DFT results

* OH-terminated anatase TiO2(001) (4.7 terminal OH nm⁻²), O atom (in C6H15O3Ti; bonded to C and Ti, and to Ti of the surface) of the adsorbed product of the step O-Ti(OiPr)3* + H2O → O-Ti(OH)(OiPr)2* + iPrOH (earlier: Ti(OiPr)4 binds at O-H and loses OiPr as iPrOH), θ = 0.78 nm⁻²: r2SCAN ΔSCF on r2SCAN+rVV10 geometries (remark: its lab check passed, but had no case like this; the real surface's full reconstruction is left out; the product may have lower forms) core-level O 1s binding energy (from the vacuum level of the adsorbate-free surface, calibrated to one measured line) 536.74 eV, core-level O 1s binding-energy shift (relative to the substrate's own line) 1.09 eV, initial-state part of the O 1s shift (relative to the substrate's own line) 0.32 eV, final-state (screening) part of the O 1s shift (relative to the substrate's own line) 0.77 eV
* AlSb (F-43m), In on Al's site, neutral, 1e20 defects/cm³: r2SCAN + T-matrix and Boltzmann transport (remark: this method missed its lab check) reduction of the lattice thermal conductivity at 300 K 50 %, added thermal resistivity at 300 K 16 m K/kW
* amorphous InGaZnO4, O atom (bonded to 1 Ga and 3 Zn; 3.76 Å from the defect) at an O vacancy (charge 0; the missing O was bonded to 1 In, 1 Ga and 2 Zn; nearest metals Ga at 1.5 Å, Zn at 1.7 Å, In at 2.3 Å, Zn at 2.6 Å and Zn at 3.3 Å): DFT (r2SCAN) (remark: not checked against measurements; a learned potential made the glass; with the core hole its sign may differ) initial-state O 1s binding-energy shift (relative to its element's mean in the defect-free film) 0.27 eV, initial-state O 1s binding-energy shift (relative to the same atom without the defect) 0.00 eV
* bulk HfF4 (C2/c), etch reaction HfF4(s) + Hacnac(g) → HfF3(acnac)(g) + HF(g) (acnac = 4-iminopent-2-en-2-olate): ωB97M-V//r2SCAN+rVV10 (remark: only r2SCAN+rVV10 has a lab check's verdict) overall reaction energy per atom removed 2.47 eV
* cluster of 6 Ta atoms on the bare monoclinic HfO2(-111) surface, without surface reaction: rev-vdW-DF2 (remark: the same calculation in r2SCAN+rVV10 missed its lab check; the flat form isn't level) energy of the heaped or upright form less the flat-lying form -1.22 eV
* vacuum-separated ZrO2 (011) slab containing 8 cation layers and constructed from the monoclinic structure (space group P21/c), bare slab subjected to a biaxial strain of -1.5%: r2SCAN+rVV10 (remark: not checked against measurements) mean cation Bader charge in cation layer 1 (counted from the surface, mean of both faces) 2.59 e, mean cation Bader charge in cation layer 2 (counted from the surface, mean of both faces) 2.64 e, mean cation Bader charge in cation layer 3 (counted from the surface, mean of both faces) 2.67 e, mean cation Bader charge in cation layer 4 (counted from the surface, mean of both faces) 2.67 e
* In-Ga-Zn oxide (amorphous, 3:1:1 metal atomic ratio), In atom (bonded to 5 O; 3.69 Å from the defect) at an O vacancy holding one H (charge -1; as H on metal; the missing O was bonded to 2 In and 2 Zn; nearest metals Ga at 1.6 Å, In at 1.6 Å, Zn at 2.1 Å, Ga at 3.2 Å and Zn at 3.4 Å): DFT (r2SCAN) (remark: such values missed their lab check, which had only other elements; a learned potential made the glass; it may ionize in a larger cell; metals trap two of the electrons, and in HSE06 such forms are almost never as stable as charge +1) quadrupole coupling C_Q of ¹¹⁵In -231 MHz, field-gradient asymmetry η 0.62
* NO* adlayer on Mo–Si-terminated tetragonal MoSi2(110), supercell area of 1.25 nm²: harmonic free energies on optB88-vdW//rev-vdW-DF2 (remark: not checked against measurements; rough, and ignores reactions) equilibrium coverage (200 °C, under 10 Pa of NO) 8.0 per nm², equilibrium coverage (300 °C, under 10 Pa of NO) 8.0 per nm², equilibrium coverage (400 °C, under 10 Pa of NO) 8.0 per nm²
* α-quartz SiO2 (P3221), C on O's site next to Sn on Si's site, charge -1, spin 1/2, about C1 symmetry, nucleus: C with 1 Si at 1.78 Å and 1 Sn at 2.02 Å, part of the defect and with the most spin: DD-PBE0 on HSE06 geometries isotropic ¹³C hyperfine coupling a 60.3 MHz, axial ¹³C hyperfine coupling b (A∥ = a + 2b) 66.3 MHz, net spin on the atom (in its Voronoi cell) 0.841 electrons
* fcc Cu(111) / 7 atomic planes of Ta-terminated WC-type TaN(0001) / fcc Cu(111) junction, layers given from bottom to top, coincidence supercell of 4:3:4 surface cells, strain ≤ 0.4%, close-packed directions rotated by 30° then 30° from one crystal to the next, leads in twin orientation: DFT (r2SCAN) (remark: an idealized interface) interlayer spacing (between the lower Cu and the TaN) 2.30 Å, shortest Cu-N distance (between the lower Cu and the TaN) 3.83 Å, shortest Cu-Ta distance (between the lower Cu and the TaN) 2.54 Å
* amorphous Al2O3 with 7.2 OH per nm², reaction MoCl5 → MoCl4* + Cl* at a full inhibitor layer of benzotriazole (bound by benzotriazole + OH* → C6H4N3* + H2O; 3.6 per nm²), 1.11 nm² cell: HSE06-D3(BJ)//r2SCAN+rVV10 (remark: not checked against measurements; a structure isn't fully relaxed; one patch of a glass that a learned potential made; the slab has a lower form; the top may be a constrained point on the way into the layer) transition-state energy (relative to the separated reactants) 2.81 eV, shift of the transition-state energy by the inhibitor (inhibited less uninhibited surface, each at its best site) 4.78 eV
* pristine W(110), C atom (in C2H5; bonded to 3 H and C, and to W of the surface) of reacted EtI (split into C2H5 (on W) and I (on W)), θ = 0.88 nm⁻²: RPBE ΔSCF on r2SCAN+rVV10 geometries (remark: its lab check passed, but had no case like this; other products may be lower) core-level C 1s binding energy (from the Fermi level, calibrated to one measured line) 285.21 eV